compound  space group  functional  avg. m<sub>h</sub>* [m_e]
orthorhombic barium tin sulfide BaSnS<sub>3</sub>  Pnma  r²SCAN+rVV10, without spin-orbit coupling, averaged at 300 K, over all directions  1.16
ilmenite-type ZnGeO3  R-3  r²SCAN, averaged at 300 K, over all directions  3.03